Simulation summary

| Crystal | Method | Remark | Result |
|---|---|---|---|
| amorphous SiN0.887 (density 2.828 g/cm³) | r²SCAN+rVV10 | a learned potential made the glass | Young's modulus of elasticity 214.974 GPa; mean bond distance 1.875 Å; formation energy per atom -0.780 eV per atom; pressure -2.875 GPa |
| amorphous Si0.114B0.886:H (12 at.% H, density 2.146 g/cm³) | r²SCAN+rVV10 | a learned potential made the glass | harmonic lattice specific heat CV at 100 K 0.205 J g⁻¹ K⁻¹; harmonic lattice specific heat CV at 150 K 0.427 J g⁻¹ K⁻¹; harmonic lattice specific heat CV at 200 K 0.667 J g⁻¹ K⁻¹; harmonic lattice specific heat CV at 250 K 0.894 J g⁻¹ K⁻¹; harmonic lattice specific heat CV at 300 K 1.09 J g⁻¹ K⁻¹; harmonic lattice specific heat CV at 400 K 1.39 J g⁻¹ K⁻¹ |
| amorphous Si-Ca-Ti-B-O (cation ratio Si:Ca:Ti:B = 58:16:15:11) | r²SCAN+rVV10 | a learned potential made the glass; the cells have voids | average Born effective charge of B 2.29 e; average Born effective charge of Ca 2.39 e; average Born effective charge of O -1.77 e; average Born effective charge of Si 3.34 e; average Born effective charge of Ti 3.88 e |
| amorphous Zn29Sn28Zr22Al21 oxide | r²SCAN+rVV10 | a learned potential made the glass | average Born effective charge of Al 2.93 e; average Born effective charge of O -2.15 e; average Born effective charge of Sn 4.04 e; average Born effective charge of Zn 2.18 e; average Born effective charge of Zr 4.92 e |